formula, symmetry, case, method, result
LiBaP, P6_3/mmc, -, r2SCAN+rVV10, K_0 43 GPa
ordered W0.75Mo0.25Se2, P-6m2, point defect Sb_Se, "the study of a defect (r2SCAN+rVV10, against HSE06's band edges)", ΔE_f of the defect at midgap under optimal growth conditions for its formation 0.66 eV